DFT results

| compound | symmetry | case | method | remark | result |
|---|---|---|---|---|---|
| Si-terminated bare CoSi2(111) surface (outermost trilayer Si-Co-Si) | - | surface Co atom (bonded to H and 7 Si; 0.6 Å below the adsorbate-free surface's top heavy atom) beside reacted H2S (split into SH (on Co and Si) and H (on Co)), θ = 0.91 nm⁻² | RPBE ΔSCF on r2SCAN+rVV10 geometries | its lab check passed, but had no case like this; other products may be lower | XPS chemical shift of Co 2p3/2 from the substrate component -0.01 eV |
| hydroxylated monoclinic ZrO2(-111), with 4.5 bridging OH per nm² | - | reaction O-H* + Hf(NMe2)4 → O-Hf(NMe2)3* + HNMe2 (Hf(NMe2)4 = tetrakis(dimethylamido)hafnium) at a full inhibitor layer of butanal (bound by butanal + H* → C4H9O*; 3.0 per nm²), 1.33 nm² cell | rev-vdW-DF2//r2SCAN+rVV10 | not checked against measurements; an unconfirmed saddle | ΔETS (vs. separated reactants) 0.62 eV; transition-state energy relative to the adsorbed state 1.28 eV; shift of the transition-state energy by the inhibitor, inhibited less uninhibited surface, each at its best site 2.50 eV |
| clean Si(001)-2×1 | - | band of the antisymmetric deformation of SiH3 bonded to Si (mixed with the scissor of SiH2 bonded to C and Si; 2 modes per cell) at the reacting site after the step Si2H6(g) → Si2H5* + H* (at the two atoms of one dimer (bare Si and bare C)), 2.4 nm² cell | r2SCAN+rVV10 | not checked against measurements; this method's intensities are noisy on Si and Ge, and weak ones by twofold or more; the product may have lower forms | IR band intensity per simulation cell (electric field along the surface normal) 46 km/mol |
| near-interface Si dangling bond with three N back-bonds at Si3N4 on both polar faces of Al0.25Ga0.75N | - | 5.1 Å into the amorphous Si3N4 from interface 2, the N face, (000-1), of Al0.25Ga0.75N against Si3N4, total charge 0, reaction: Si• + H2 → Si-H + H | RPBE | one path at one site in one model; not checked against measurements | energy of the reaction-path starting point relative to the neutral dangling bond and H2 at infinite separation 0.69 eV; energy at the top of the minimum-energy path relative to the unreacted neutral dangling bond and isolated H2 1.22 eV; energy change from the isolated neutral dangling bond and gaseous H2 to the final state 1.18 eV; E(separated products) − E(separated reactants) 0.83 eV |
| dehydrated amorphous SiO2 with strained, exposed Si sites and 1.4 free OH/nm² | - | F atom (bonded to Si of the surface) of reacted WF6 (split into F5W (on O) and F (on Si)), θ = 0.69 nm⁻² | PBEsol ΔSCF on r2SCAN+rVV10 geometries | not checked against measurements; one small patch, and a learned potential made the glass; the surface is metastable, as it has a lower form; other products may be lower | F 1s XPS chemical shift referenced to the F atom bonded to W in the free WF6 molecule -0.75 eV |
| diamond-cubic Ge | Fd-3m | P on Ge's site next to interstitial F, at the measured lattice, charge 0, C3v symmetry, local vibrational mode: the 2nd highest of 2, shared by the defect's F and P | DFT (r2SCAN) | the cell may be too small | harmonic wavenumber ν̃ 313 cm⁻¹; harmonic wavenumber for a supercell of 64 lattice sites with single-k-point sampling 310 cm⁻¹ |
| alpha-alumina | R-3c, #167 | Cu replacing Al (Cu_Al), charge 0, spin 1, about C3 symmetry, nucleus: O with 3 Al at 1.84 to 1.95 Å and 1 Cu at 1.93 Å, 1.93 Å from the atom with the most spin, mean of 3 alike | DD-PBE0 on HSE06 geometries | - | ¹⁷O Fermi contact term -28.4 MHz; electron–nuclear dipolar coupling constant T for ¹⁷O (A∥ = A_iso + 2T) -12.7 MHz; CQ(¹⁷O) -3.56 MHz; net spin within the atom's Voronoi cell 0.133 electrons |
| an adatom of Na on free-standing monolayer 2H-WS2 | - | - | hybrid DFT (HSE06) | such sites, shapes and spins missed their lab check | M_tot (spin only, q = +1) 0.0 Bohr magnetons; nearest-neighbour Na–S distance in charge state +1 2.84 angstrom; Na height above the top atomic layer in charge state +1 2.17 angstrom; Bader charge of the Na atom in charge state +1 0.92 e |
| clean a-InGaZnO4 slab | - | Si atom (bonded to 3 Cl and Si) of intact adsorbed Si2Cl6, θ = 0.86 nm⁻² | HSE06 ΔSCF on r2SCAN+rVV10 geometries | not checked against measurements; one small patch, and a learned potential made the glass; at best metastable, as a reacted form is lower | Si 2p3/2 core-electron binding energy shift (ΔCEBE) relative to Si bound to 3 Cl and Si in an isolated Si2Cl6 molecule -0.83 eV |
| Al(C2H5)2F* → Al(C2H5)F* + C2H5* on the Al-terminated γ-TiAl (110) surface | - | - | RPBE//rev-vdW-DF2 | - | forward activation barrier from the adsorbed reactant 0.04 eV; transition-state level on the energy profile, with the gas-phase reactant as zero -0.57 eV |
| gaseous RhCp(CO)(CNMe) | - | name: carbonyl(cyclopentadienyl)(methyl isocyanide)rhodium | ωB97M-V without VV10//ωB97X-D3(BJ) | - | dipole moment 4.37 D |
| AlMe2Cl adsorbed on hydroxylated monoclinic HfO2(001), with 7.6 bridging OH per nm² | - | coverage 0.95 per nm², intact | HSE06-D3//r2SCAN+rVV10 | not checked against measurements; counts from the monomer, though the vapour can be largely dimers | adsorbate binding energy Eb (more negative = stronger binding) -2.40 eV |
| Cu(100) with one in four surface atoms substituted by Ru | - | - | DFT (PBEsol) | the added element's arrangement is assumed | d-band center of surface-layer Cu relative to the Fermi level -2.27 eV; d-band center of surface-layer Ru relative to the Fermi level -0.93 eV |
| a-In–Ga–Zn–O with cation ratio In:Ga:Zn = 4:2:3 | - | O atom (bonded to 4 In; 3.19 Å from the defect) at interstitial H (charge +1; as a hydroxyl; nearest metals In at 2.6 Å, In at 2.6 Å, In at 2.7 Å, Ga at 2.8 Å and In at 3.0 Å) | LAK on r2SCAN geometries | such values missed their lab check; a learned potential made the glass | ¹⁷O NMR quadrupolar coupling parameter C_Q 2.65 MHz |
| gaseous ZrI3 | - | name: zirconium triiodide | ωB97M-V without VV10//ωB97X-D3(BJ) | not checked against measurements | rotationally averaged electronic polarisability in the static limit 22.5 Å3 |
| gas-phase dissociative electron attachment e⁻ + IrMe3 → IrMe2 + CH3⁻ | - | - | CCSD(T)//ωB97X-D3(BJ) | not checked against measurements | reaction threshold energy from thermochemistry at 0 K 2.65 eV |